DFT results

At the hybrid DFT (HSE06) level, hexagonal MgB2 (uniaxial strain ε = -3% along [11-20]) shows a DOS near E_F (about ±0.2 eV) of 0.181 states/eV per atom, an avg. Fermi velocity v_F of 9.609 10⁵ m/s and a σ_uniaxial (tensile > 0) of -13.10 GPa.
According to PBEsol+SOC, Ag1 In2 Ni2 Pd1 [Cmmm] has a DOS near E_F (about ±0.2 eV) of 0.600 states/eV per atom.
According to DFT-PBEsol, Au3 In2 P5 [R3m] has a DOS near E_F (about ±0.2 eV) of 0.532 states/eV per atom.
At the AM05 level, Nb2CSb MAX phase shows a DOS near E_F (about ±0.2 eV) of 0.568 states/eV per atom.
At the PBEsol+SOC level, Ag1 Ca1 Si2 Zn1 [I-4m2] (+3% (001) biaxial strain, out-of-plane dimension fixed) shows a DOS near E_F (about ±0.2 eV) of 0.227 states/eV per atom.
According to DFT (r2SCAN), Ge3 Pb5 [R3m] has a DOS near E_F (about ±0.2 eV) of 0.207 states/eV per atom.
At the HISS level, Ge1 Hf1 Pd1 Si1 [Pmn21] shows a DOS near E_F (about ±0.2 eV) of 0.277 states/eV per atom.
According to WC, SrCo2O3 [Cmmm] has a DOS near E_F (about ±0.2 eV) of 0.942 states/eV per atom and a spin polarization near the Fermi level of -73.07 %.
According to DFT-PBEsol, gamma''-NbNi3 [I4/mmm] (uniaxial strain ε = +1% along [001]) has a DOS near E_F (about ±0.2 eV) of 0.416 states/eV per atom, an avg. Fermi velocity v_F of 4.033 10⁵ m/s, an elastic strain energy of 0.817 meV atom⁻¹ and a σ_uniaxial (tensile > 0) of 2.229 GPa.
According to LDA (VWN), TiTaCu2 [Pmmm] has a DOS near E_F (about ±0.2 eV) of 0.934 states/eV per atom and an avg. Fermi velocity v_F of 4.014 10⁵ m/s.
According to hybrid DFT (HSE06), Tm2In [P63/mmc] (at 4 GPa) (remark: doubtful: the cells may be in different spin or electronic states, so their differences needn't come from the stated change) has a DOS near E_F (about ±0.2 eV) of 0.363 states/eV per atom, a spin polarization near the Fermi level of -53.29 % and a largest single-site spin moment (m_max) of 1.988 μ_B.
According to DFT-PBEsol, Hf1 Sn2 [I4/mcm] has a DOS near E_F (about ±0.2 eV) of 0.578 states/eV per atom.
According to MS2, Mg1 O1 Sc2 [R-3m] has a DOS near E_F (about ±0.2 eV) of 0.638 states/eV per atom and an avg. Fermi velocity v_F of 3.086 10⁵ m/s.
According to SCAN, Cu3 Rh1 [Pmmm] (constrained to the AuCu3 lattice) (remark: doubtful: the cells may be in different spin or electronic states, so their differences needn't come from the stated change) has a DOS near E_F (about ±0.2 eV) of 0.688 states/eV per atom and an avg. Fermi velocity v_F of 3.883 10⁵ m/s.
At the optB88-vdW level, Ca2 Mg1 Rh2 [Immm] shows a DOS near E_F (about ±0.2 eV) of 0.495 states/eV per atom.
At the vdW-DF-C09 level, Pt2 Sc3 Zn1 [P4/mmm] (remark: doubtful) shows a DOS near E_F (about ±0.2 eV) of 0.548 states/eV per atom.
At the DFT (r2SCAN) level, Mo1 Nb2 Ta1 [Fm-3m] shows a DOS near E_F (about ±0.2 eV) of 1.063 states/eV per atom, an avg. Fermi velocity v_F of 6.051 10⁵ m/s, an isotropically averaged Drude plasma energy of 8.501 eV and a direction-averaged ρλ of 4.975 10⁻¹⁶ Ω m².
At the DFT-PBEsol level, Cu2 Ti1 [P6/mmm] shows a DOS near E_F (about ±0.2 eV) of 0.701 states/eV per atom, an avg. Fermi velocity v_F of 4.083 10⁵ m/s, a Voigt–Reuss–Hill shear modulus of 65.28 GPa, a Young's modulus (Voigt–Reuss–Hill average) of 171.6 GPa, a second-order elastic constant C11 of 280.8 GPa and a second-order elastic constant C12 of 120.6 GPa.
According to DFT (r2SCAN), Hf1 N3 Ta1 Ti1 [I4mm] has a DOS near E_F (about ±0.2 eV) of 0.330 states/eV per atom, an isotropically averaged Drude plasma energy of 7.312 eV, an ab-plane unscreened plasma frequency of 8.841 eV, an unscreened plasma frequency along c of 2.016 eV, a direction-averaged ρλ of 8.002 10⁻¹⁶ Ω m² and an in-plane ρλ product of 5.535 10⁻¹⁶ Ω m².
At the hybrid DFT (HSE06) level, Hf3Fe2Ni [P4/mmm] (+3% uniaxial strain along [100]) shows a DOS near E_F (about ±0.2 eV) of 0.658 states/eV per atom and a σ_uniaxial (tensile > 0) of 6.013 GPa.
At the AM05 level, A15 V3Ga shows a DOS near E_F (about ±0.2 eV) of 1.831 states/eV per atom.
According to optPBE-vdW, CrMn2Ni [P4/mmm] (+1.5% uniaxial strain along [100]) (remark: doubtful) has a DOS near E_F (about ±0.2 eV) of 0.895 states/eV per atom, an avg. Fermi velocity v_F of 2.155 10⁵ m/s, a spin polarization near the Fermi level of -49.47 %, a largest single-site spin moment (m_max) of 2.725 μ_B, an elastic strain energy of 0.773 meV atom⁻¹ and a σ_uniaxial (tensile > 0) of 1.313 GPa.
At the hybrid DFT (HSE06) level, half-Heusler LuPtBi shows a DOS near E_F (about ±0.2 eV) of 0.029 states/eV per atom.
At the LDA (VWN) level, Ca2HgNP [P4/mmm] shows a DOS near E_F (about ±0.2 eV) of 0.223 states/eV per atom.